Simulation summary

Compound; Case; Functional; Remark; ε(+2/+1) − E_VBM, 4H-SiC [eV]
Si-on-C substitution near the interface of a nitrided SiO2 layer on 4H-SiC(11-20); in 4H-SiC, d = 6.8 Å from interface 2, site CN = 4 (Si); HISS; "one site in one model; one charge is only metastable; the same calculation in HSE06 missed its lab check"; -0.01